Q: What does HSE06 give for dolomite-type BaTi(BO₃)₂?
A: The calculated bandgap is 4.2 eV.

Task: estimate the HSE06 result for La3Si6N11 (P4bm).
Answer: calculated bandgap 4.3 eV

Task: estimate the HSE06 result for CuBeBr3 (C222).
Answer: calculated bandgap 4.0 eV

Q: What does HSE06 give for ordered Sr₀.₅Ca₀.₅O (R3̄m, no. 166)?
A: The calculated bandgap is 4.9 eV.

Task: estimate the r²SCAN result for ThMg (Pm3̄m, no. 221).
Answer: calculated bandgap 0.0 eV

Q: What does DD-r2SCANH give for KCl3 (Pa-3)?
A: The calculated bandgap is 5.7 eV.

Task: estimate the HSE06 result for TcO3F (Cmc21).
Answer: calculated bandgap 4.5 eV

Task: estimate the HSE06 result for LiAs (P2₁/c, no. 14).
Answer: calculated bandgap 1.0 eV

Task: estimate the r2SCAN+rVV10 result for ThZrSb (I4/mmm, no. 139).
Answer: calculated bandgap 0.0 eV

Task: estimate the HSE06 result for K₂Mg₂Te₃ (I4̄m2, no. 119).
Answer: calculated bandgap 2.6 eV

Q: What does HSE06 give for K2SnTe2 (Pnma)?
A: The calculated bandgap is 1.6 eV.

Measurements on NdRh4B4 (P42/nmc) find a band gap of 0 eV (a metal, no gap).
Task: estimate the r²SCAN result for NdRh₄B₄ (P4₂/nmc, no. 137) (remark: 4f levels left out).
Answer: calculated bandgap 0.0 eV